formula	symmetry	system	method	remark	result
H5NCl2	Imm2	at 4 GPa	r2SCAN+D3(BJ)	without LO-TO splitting	top optical phonon 3285 cm⁻¹
WC-type NbN	P-6m2	at 5 GPa	r2SCAN meta-GGA	without LO-TO splitting	top optical phonon 552 cm⁻¹
ordered Sn0.4375Ge0.5625	P3m1	-	r2SCAN meta-GGA	-	volume 28.1 Å³ per atom
Cs2SnP2	Ibam	-	HSE06 hybrid DFT	-	calculated smallest direct gap 2.373 eV; hole mass (harmonic mean over directions) 1.075 m_e; shear modulus (Hill average) 7.61 GPa; Young's modulus (Hill average) 20.01 GPa; Poisson's ratio (Hill average) 0.315; longitudinal speed of sound in a polycrystal 2.678 km/s
ordered HgSe0.5Te0.5	P3m1	-	DFT-LDA	-	energy of formation -0.15 eV per atom
La6LuScO2	Fm-3m	-	r2SCAN meta-GGA	-	lowest optical phonon at the zone centre (negative if imaginary) 42.96 cm⁻¹
SnPtS2Se2	P-6m2	-	DFT-LDA	-	volume 20.7 Å³ per atom
ordered CaMgSe1.5S0.5	Amm2	-	HSE06 hybrid DFT	-	highest zone-centre vibration of the computed cell 355.6 cm⁻¹
Mg4Mn4Si3Ge	I4mm	+0.5% uniaxial strain along [110]	PBEsol+DMFT	not the ground state	calculated band gap 0.00 eV
Ba2SrIn	P4mm	-	PBEsol+D3(BJ)+SOC	-	density of states within about 0.2 eV of the Fermi level 1.215 states/eV per atom; mean Fermi velocity 2.579 10⁵ m/s
AgInSb	P4/nmm	-	MACE-MPA-0 (machine-learned potential)	-	volume 26.5 Å³ per atom
Na3BiS4	I-42m	on the lattice of Ag3BiS4	evGW@r2SCAN	-	calculated band gap 3.87 eV
ZrMoS4	Pmmn	+3.6% uniaxial strain along [100]	r2SCAN+D3(BJ)	-	longest distance from Mo to its first shell of neighbours 2.444 Å; mean transverse strain -1.103 %
ZrIrNiSi2	I-4m2	-	PBEsol+SOC	-	density of states within about 0.2 eV of the Fermi level 0.555 states/eV per atom
AuAgIn	F-43m	-	DFT-LDA	-	lowest optical phonon at the zone centre (negative if imaginary) 125.9 cm⁻¹
ordered HfTe0.75Se0.25	C2	-	SG4	-	volume 21.7 Å³ per atom